Simulation summary

r2SCAN+rVV10 gives BCl3 on amorphous SiO2 bearing 2.1 nm⁻² –OSi(CH3)3 and 2.1 nm⁻² OH (coverage 0.69 per nm², intact) (remark: not checked against measurements; distant slab atoms move, so it may depend on the cell's size; one small patch, and a learned potential made the glass; the surface is metastable, as it has a lower form; at best metastable, as a reacted form is lower in r2SCAN+rVV10) an adsorption energy (negative if bound) of -0.72 eV.
RPBE-D3//r2SCAN+rVV10 gives acetic acid adsorbed on bare α-Al2O3(0001) (coverage 0.73 per nm², intact) (remark: at best metastable, as a reacted form is lower in r2SCAN+rVV10) an adsorption energy (negative if bound) of -1.43 eV.
RPA@PBEsol//r2SCAN+rVV10 gives AlMe3 adsorbed on bare monoclinic HfO2(-111) (coverage 0.76 per nm², intact) (remark: not checked against measurements; counts from the monomer, though the vapour can be largely dimers) an adsorption energy (negative if bound) of -2.10 eV.
ωB97M-V//r2SCAN+rVV10 gives Ta(NtBu)(NEt2)3 adsorbed on β-Si3N4(0001) with 6.0 OH and 6.0 NH per nm² (coverage 0.67 per nm², intact) (remark: not checked against measurements; the surface is metastable, as it has a lower form; at best metastable, as a reacted form is lower in r2SCAN+rVV10) an adsorption energy (negative if bound) of -1.24 eV.
rev-vdW-DF2//r2SCAN+rVV10 gives SiH4 adsorbed on bare diamond(100), with symmetric dimers (2×1) (coverage 0.99 per nm², intact) (remark: the same calculation in r2SCAN+rVV10 missed its lab check; at best metastable, as a reacted form is lower in r2SCAN+rVV10) an adsorption energy (negative if bound) of -0.24 eV.
r2SCAN+rVV10 gives SiH2Cl2 adsorbed on Si0.5Ge0.5(100) with OH on the Si and H on the Ge of each dimer, on alternate sides of the row (coverage 0.82 per nm², intact) (remark: not checked against measurements; one random arrangement of the alloy) an adsorption energy (negative if bound) of -0.51 eV.
vdW-DF2 gives SO2(ads) on clean Ir(111) (coverage 0.98 per nm², intact) (remark: the same calculation in r2SCAN+rVV10 missed its lab check) an adsorption energy (negative if bound) of -0.83 eV.
RPBE-D3//r2SCAN+rVV10 gives Ta(NtBu)(NEt2)3 adsorbed on hydroxylated monoclinic ZrO2(-111), with 4.5 bridging OH per nm² (coverage 0.56 per nm², intact) (remark: not checked against measurements) an adsorption energy (negative if bound) of -1.53 eV.
optB88-vdW//rev-vdW-DF2 predicts that CH3CH2OH/Ru(0001) with 1.9 EtCp nm⁻² preadsorbed (1.59 nm² cell) (remark: the same calculation in rev-vdW-DF2 missed its lab check on clean surfaces) has an adsorption energy E_ads (negative = bound) of -0.75 eV.
RPBE-D3//r2SCAN+rVV10 gives NH3 on H-terminated Si(110), all top-layer Si dangling bonds capped by H (coverage 0.80 per nm², intact) (remark: not checked against measurements) an adsorption energy (negative if bound) of -0.14 eV.
r2SCAN+rVV10 gives aniline adsorbed on W(110), with half a layer of O in threefold hollows (2×1) (coverage 0.88 per nm², intact) (remark: not checked against measurements) an adsorption energy (negative if bound) of -1.35 eV.
RPBE//rev-vdW-DF2 gives MoO2Cl adsorbed on Si-precovered Mo(110) with 16.9 Si atoms per nm² (1.12 nm² cell) (remark: the same calculation in rev-vdW-DF2 missed its lab check on clean surfaces) an adsorption energy E_ads (negative = bound) of -2.40 eV.